Simulation summary

Sn3GeSb4 [P-3m1]
functional: PET-OMAD-S (machine-learned potential)
remark: doubtful: the cell and its end members may not have kept one structure
ΔH_mix relative to GeSb (P63/mmc) and SnSb (P63/mmc): 5.809 meV atom⁻¹